In substituting for V in BaVF6 (space group R-3m) (25% In) was studied in r2SCAN, where its cell length a equals 7.349 Å, its unit-cell parameter c equals 7.253 Å, its average distance from the dopant site to its 6 nearest neighbors equals 2.079 Å and its ΔV/V (per-atom volumes) equals 0.870 %.
Within AM05, V_Sn^× in Zr4NiSn (space group P4/mcc, tetragonal) (24-atom cell, from the pure elements) (remark: doubtful: it includes the strain energy of another functional's geometry) is found to have an E_f of 2.47 eV.